Computed values

1. surface-bound W((CH3)3CN) on tungsten (110): r2SCAN+rVV10//rev-vdW-DF2 (remark: the same calculation in rev-vdW-DF2 missed its lab check; a bond is so stretched that an adsorbate may be little more than its pieces; a ligand is bound by another atom than usual) formation energy ΔE_f with respect to solid tungsten and gaseous CH4, NH3 and H2 2.23 eV
2. CH2CH2OH adsorbed on the Mo(110) surface precovered with 2.7 × 10^14 CH2CHCH2/cm², 1.12 nm² cell: RPBE//rev-vdW-DF2 (remark: the same calculation in rev-vdW-DF2 missed its lab check on clean surfaces) ΔE_form with CH4, H2O and H2 gases as the energy reference 2.79 eV, ΔΔE_ads vs. clean surface (positive = weaker binding) 0.60 eV
3. incoming O atom adsorbed on Ru(0001) with 5.9 CO per nm² already on the surface, 1.02 nm² cell: optB88-vdW//rev-vdW-DF2 (remark: the same calculation in rev-vdW-DF2 missed its lab check on clean surfaces) formation energy referenced to gas-phase H2O and H2 -0.53 eV, ΔΔE_ads vs. clean surface (positive = weaker binding) 0.15 eV
4. SiOC(CF3)(CHC(CF3)(O)) adsorbed on Ir(111): r2SCAN+rVV10//rev-vdW-DF2 (remark: the same calculation in rev-vdW-DF2 missed its lab check; some starts fell apart, so it may be short-lived) E_f vs. H2O(g), CH4(g), SiH4(g), HF(g) and H2(g) 6.71 eV
5. substitutional N at the O site in amorphous InGaZnO4, at an O site originally bonded to Ga at 1.83 Å, In at 2.11 Å, In at 2.18 Å, In at 2.27 Å, Fermi level at the conduction band minimum, against ½N2 and ½O2: DD-PBE0 (remark: a learned potential made the glass; not checked against measurements, and a related check on crystals missed; one site in one model) E_f (q = +1) 6.14 eV, E_f (q = -1) 3.48 eV
6. interstitial O in non-crystalline Ga-Zn oxide of metal ratio Ga:Zn = 5:1, at a site where it rests at charge 0 as a peroxide ion, with O bonded to Ga at 1.87 Å, and O bonded to Ga at 1.87 Å, Ga at 2.11 Å, Fermi level at the conduction band minimum, against ½O2: r2SCAN (remark: a learned potential made the glass; not checked against measurements, and a related check on crystals missed; one site in one model; includes a lasting rearrangement of the glass) E_f (q = -2) -2.23 eV
7. Cu(cod) adsorbed on Al-terminated θ-CuAl2(001), cod: 1,5-cyclooctadiene: optB88-vdW//rev-vdW-DF2 (remark: the same calculation in rev-vdW-DF2 missed its lab check) formation energy relative to Cu(s), CH4(g) and H2(g) 7.07 eV
8. Co(CO)2(NO) adsorbed on Si-terminated CoSi2(111) precovered with 16.1 Si per nm², 1.12 nm² cell: rev-vdW-DF2 (remark: this method missed its lab check on clean surfaces) formation energy with Co(s), CH4(g), H2O(g), NH3(g) and H2(g) as reference species 5.90 eV